r2SCAN+rVV10 with HSE06 band edges predicts that the P6_3/mmc WSe2(0001)/Pnma BaSi2O5(100) heterojunction has a valence band discontinuity ΔE_v (positive if higher in WSe2) of 1.07 eV and a conduction band discontinuity ΔE_c (positive if higher in WSe2) of -4.20 eV.
r2SCAN+rVV10 with HSE06 band edges gives the Fm-3m KF(100)/I4/mmm Ca4Sb2O(001) heterojunction a valence band discontinuity ΔE_v (positive if higher in KF) of -6.68 eV and a conduction band discontinuity ΔE_c (positive if higher in KF) of 0.351 eV.
r2SCAN+rVV10 with HSE06 band edges gives the P31c Si3N4(10-10)/Cmcm Sr2Ta2O7(010) heterojunction a valence band discontinuity ΔE_v (positive if higher in Si3N4) of 1.73 eV and a conduction band discontinuity ΔE_c (positive if higher in Si3N4) of 3.51 eV.
r2SCAN+rVV10 with HSE06 band edges gives the Pnna GeAsSe(001)/Pca2_1 HfO2(100) heterojunction, fit 2 a valence band discontinuity ΔE_v (positive if higher in GeAsSe) of 1.94 eV and a conduction band discontinuity ΔE_c (positive if higher in GeAsSe) of -1.83 eV.
r2SCAN+rVV10 with HSE06 band edges predicts that P42/mnm MgF2(101) on P63mc CdBr2(0001) [4H polytype] has a valence band discontinuity ΔE_v (positive if higher in MgF2) of -2.48 eV and a conduction band discontinuity ΔE_c (positive if higher in MgF2) of 3.26 eV.
r2SCAN+rVV10 with HSE06 band edges predicts that the P6_3/mmc MoS2(0001)/C2/m AlWO4(20-1) heterojunction has a valence band discontinuity ΔE_v (positive if higher in MoS2) of 1.68 eV and a conduction band discontinuity ΔE_c (positive if higher in MoS2) of 0.792 eV.
r2SCAN+rVV10 with HSE06 band edges predicts that the Fm-3m SrS(100)/I4/mmm Sr4P2O(001) heterojunction has a valence band discontinuity ΔE_v (positive if higher in SrS) of -1.63 eV and a conduction band discontinuity ΔE_c (positive if higher in SrS) of -0.117 eV.
r2SCAN+rVV10 with HSE06 band edges gives the Ia-3 Mg3P2(110)/Fd-3m ZnGa2O4(110) heterojunction a valence band discontinuity ΔE_v (positive if higher in Mg3P2) of 2.39 eV and a conduction band discontinuity ΔE_c (positive if higher in Mg3P2) of 0.199 eV.